CdB4N4 (P-6m2); r2SCAN+rVV10; reflectance contrast between polarisations at 1550 nm: 81 points
BaLaZrTiN4 (P4mm); r2SCAN+rVV10; reflectance contrast between polarisations at 1550 nm: 7 points